With DFT (PBEsol), we obtain for tetragonal Hf4IrAu in P4/mmm (+2% uniaxial strain along [001]) a cell volume per atom of 19.2 A^3/atom. With PET-OMAD-S (machine-learned potential), we obtain for orthorhombic Zr3PdAu5Al3 in Imm2 a highest Γ-point phonon frequency of the simulation cell of 244.3 cm^-1. Calculations on rhombohedral SrPbSn2O6 in R3 (-0.8% uniaxial strain along [0001]) with GLLB-SC yield a calculated lowest direct band-gap energy E_dir of 4.514 eV. Calculations on tetragonal Y2PtZn in P4/mmm with DFT (PBEsol) yield a cell volume per atom of 21.2 A^3/atom. Calculations on V2WTa2 in R-3m with DFT (PBEsol) yield a compression modulus of 221 GPa. Calculations on trigonal CaNi2PdZn2 in P-3m1 with MACE-MPA-0 (machine-learned potential) yield a compression modulus of 66 GPa. With TASK, we obtain for Tl2MnSnTe4 in I-42m a magnetization M of 0.00 μB per atom. Calculations on NiAs-type IrSb with MACE-MPA-0 (machine-learned potential) yield a cell volume per atom of 19.8 A^3/atom.